When hexagonal Ga₂Pt₃Sr [P6/mmm] is calculated with mBEEF, the V/N is 18 A^3/atom.
We ran PBEsol on rhombohedral LuN₂Ti [R3̄m] and found that its V/N is 11 A^3/atom.
We ran r2SCAN+D3(BJ) on trigonal HfPtSe₆Ti [P3m1] and found that its V/N is 23 A^3/atom.
When monoclinic La₃S₃Se₂TeTl₃ [Cm] is calculated with r²SCAN, the V/N is 32 A^3/atom.